Simulation summary

HSE06 gives Co substituting for B (7-fold site) in alpha-B (R-3m) (1 in 48) (remark: doubtful: it includes the strain energy of another functional's geometry) a substitution energy of 1.55 eV. PET-OMat-S (machine-learned potential) gives a Ni-for-Si substitution (NiSi) (next to 3 Fe) in FeZr3Si3 (C2/m) (1 in every 18 substituted) a substitution energy of 1.83 eV. optPBE-vdW predicts that Al substituting for Zn in Sr5Mg4Zn (P4/mmm) (1 in 4) (remark: doubtful: it includes the strain energy of another functional's geometry) has a substitution energy of 0.06 eV. PBEsol predicts that a Sr-for-Ba substitution (SrBa) in Al2PdPtBa (Cmme) (1 in every 6 substituted) has a substitution energy of -0.36 eV. MS0 predicts that a Se-for-Bi substitution (SeBi) (site 3 of 3) in Y4SbBi3 (P2/c) (1 in every 12 substituted) (remark: doubtful: it includes the strain energy of another functional's geometry) has a substitution energy of -1.75 eV. SevenNet-l3i5 (machine-learned potential) gives a Pt-for-Cu substitution (PtCu) in Cu3Ni2Mg (C2/m) (1 in every 18 substituted) a substitution energy of -0.91 eV. r²SCAN gives a S-for-Sb substitution (SSb) in ordered In0.75Al0.25As0.75Sb0.25 (Pmm2) (1 in every 4 substituted) a substitution energy of -0.30 eV. SevenNet-l3i5 (machine-learned potential) gives Mn substituting for Ti in TiSi2 (P3212) (1 in 9) a substitution energy of 1.03 eV. r2SCAN+SOC gives Zn substituting for Mg in MgYRh (Pnma) (1 in 8) (remark: doubtful: it includes the strain energy of another functional's geometry) a substitution energy of -0.23 eV. PBEsol predicts that a Ca-for-Lu substitution (CaLu) in PdLuLiGe (F-43m) (1 in every 8 substituted) has a substitution energy of 0.60 eV. PBEsol predicts that an Au-for-Rh substitution (AuRh) in ordered RhGa0.25Al0.75 (P4/mmm) (1 in every 16 substituted) has a substitution energy of 2.15 eV. BLYP gives a Ta-for-Nb substitution (TaNb) in NbHf2Sb (P4/mmm) (1 in every 8 substituted) (remark: doubtful: it includes the strain energy of another functional's geometry) a substitution energy of 0.22 eV.